{"formula": "NbTaO₅", "sg": "#6", "case": "+1.2% biaxial strain in the (010) plane", "xc": "SevenNet-0+D3(BJ) (machine-learned potential)", "energy relative to the unstrained cell [meV/atom]": 5.570, "mean in-plane stress, positive in tension [GPa]": 4.755}
{"formula": "CsHgBr3", "sg": "Pm-3m", "case": "-3% uniaxial strain along [111]", "xc": "WC", "energy relative to the unstrained cell [meV/atom]": 2.109, "uniaxial stress, positive in tension [GPa]": -0.660}
{"formula": "wurtzite InN", "sg": "P63mc", "case": "+3.6% shear strain between [0001] and [1-100]", "xc": "PET-OMat-S+D3(BJ) (machine-learned potential)", "energy relative to the unstrained cell [meV/atom]": 3.269, "shear stress [GPa]": 1.792}
{"formula": "ScY₂LaO₆", "sg": "#146", "case": "+2% uniaxial strain along [11-20], other dimensions held", "xc": "DFT-LDA", "energy relative to the unstrained cell [meV/atom]": 4.904, "uniaxial stress, positive in tension [GPa]": 5.739}
{"formula": "Pd₄Y₃", "sg": "#148", "case": "+1.5% uniaxial strain along [0001]", "xc": "MEAM (force field)", "energy relative to the unstrained cell [meV/atom]": 2.269, "uniaxial stress, positive in tension [GPa]": 2.423}
{"formula": "BaCaZr2O6", "sg": "Imm2", "case": "+3% shear strain between [001] and [010]", "xc": "DFT (PBEsol)", "energy relative to the unstrained cell [meV/atom]": 3.235, "shear stress [GPa]": 2.476}
{"formula": "orthorhombic tridymite (silica)", "sg": "#20", "case": "-0.8% uniaxial strain along [100]", "xc": "non-SCC DFTB (tight binding)", "energy relative to the unstrained cell [meV/atom]": 0.127, "uniaxial stress, positive in tension [GPa]": -0.365}
{"formula": "SnZn₂SiO₆", "sg": "#146", "case": "-2.4% biaxial strain in the (0001) plane", "xc": "DFT (PBE)", "energy relative to the unstrained cell [meV/atom]": 15.71, "mean in-plane stress, positive in tension [GPa]": -10.20}
{"formula": "Al₅In₂", "sg": "#12", "case": "+0.5% biaxial strain in the (100) plane", "xc": "PET-OMAD-S (machine-learned potential)", "energy relative to the unstrained cell [meV/atom]": 0.207, "mean in-plane stress, positive in tension [GPa]": 0.331}
{"formula": "ordered WSe₀.₅Te₁.₅", "sg": "#156", "case": "-2.4% biaxial strain in the (0001) plane", "xc": "rev-vdW-DF2", "remark": "doubtful", "energy relative to the unstrained cell [meV/atom]": 16.30}
{"formula": "ordered In₀.₅Al₀.₅N", "sg": "#156", "case": "+2% uniaxial strain along [0001]", "xc": "WC", "energy relative to the unstrained cell [meV/atom]": 4.425, "uniaxial stress, positive in tension [GPa]": 5.706}
{"formula": "NaGaSi2O6", "sg": "C2/c", "case": "+0.75% uniaxial strain along [010]", "xc": "DFT (PBE)", "energy relative to the unstrained cell [meV/atom]": 0.226, "uniaxial stress, positive in tension [GPa]": 1.108}
{"formula": "AlAgPtRu₂", "sg": "#107", "case": "+4.5% uniaxial strain along [110]", "xc": "WC", "remark": "doubtful", "energy relative to the unstrained cell [meV/atom]": 14.13}
{"formula": "rock-salt TiN", "sg": "Fm-3m", "case": "+1.5% biaxial strain in the (001) plane, other dimensions held", "xc": "MEAM (force field)", "energy relative to the unstrained cell [meV/atom]": 9.307, "mean in-plane stress, positive in tension [GPa]": 10.04}
{"formula": "BiSbSeTe₂", "sg": "#12", "case": "+0.8% biaxial strain in the (100) plane", "xc": "PET-OMAD-S+D3(BJ) (machine-learned potential)", "energy relative to the unstrained cell [meV/atom]": 0.536, "mean in-plane stress, positive in tension [GPa]": 0.375}
{"formula": "Na2CO3", "sg": "C2/m", "case": "+1.2% biaxial strain in the (100) plane", "xc": "MACE-MPA-0 (machine-learned potential)", "energy relative to the unstrained cell [meV/atom]": 0.969, "mean in-plane stress, positive in tension [GPa]": 1.042}
{"formula": "rock-salt strontium sulfide", "case": "+3.6% biaxial strain in the (110) plane", "xc": "DFT (PBE)", "energy relative to the unstrained cell [meV/atom]": 20.53, "mean in-plane stress, positive in tension [GPa]": 3.209}
{"formula": "Zn₂CdS₂Se", "sg": "#119", "case": "-1% uniaxial strain along [100]", "xc": "optB88-vdW", "energy relative to the unstrained cell [meV/atom]": 0.464, "uniaxial stress, positive in tension [GPa]": -0.653}
{"formula": "rhombohedral graphite (C)", "sg": "R-3m", "case": "+2% biaxial strain in the (0001) plane", "xc": "GFN1-xTB (tight binding)", "energy relative to the unstrained cell [meV/atom]": 30.22, "mean in-plane stress, positive in tension [GPa]": 27.01}
{"formula": "NbTaHfN₃", "sg": "#11", "case": "-1.6% uniaxial strain along [100]", "xc": "PET-OMat-S (machine-learned potential)", "energy relative to the unstrained cell [meV/atom]": 2.508, "uniaxial stress, positive in tension [GPa]": -4.343}
{"formula": "SnTiCaSrO₆", "sg": "#82", "case": "-0.5% biaxial strain in the (100) plane", "xc": "PET-OMat-S (machine-learned potential)", "energy relative to the unstrained cell [meV/atom]": 0.613, "mean in-plane stress, positive in tension [GPa]": -1.557}
{"formula": "WTiO₅", "sg": "#25", "case": "-1.6% uniaxial strain along [010]", "xc": "DFT (PBE)", "energy relative to the unstrained cell [meV/atom]": 2.385, "uniaxial stress, positive in tension [GPa]": -3.293}
{"formula": "ordered W₀.₅Mo₀.₅Se₂", "case": "freestanding sheet, -1.6% biaxial strain in its plane", "xc": "Stillinger-Weber (force field)", "energy relative to the unstrained cell [meV/atom]": 7.582, "mean in-plane stress, positive in tension [N/m]": -2.489}
{"formula": "copper(I) iodide", "case": "freestanding sheet, +3% uniaxial strain in its plane, at right angles to a shortest lattice vector, other dimensions held", "xc": "PET-OMat-S (machine-learned potential)", "energy relative to the unstrained cell [meV/atom]": 3.465, "uniaxial stress, positive in tension [N/m]": 0.851}